SCAN predicts that a sheet of CdPb2Br6 (remark: doubtful: it includes the strain energy of another functional's geometry) has a ΔE_mix vs. isostructural 2D PbBr2 and 2D CdBr2 of 5.309 meV/atom.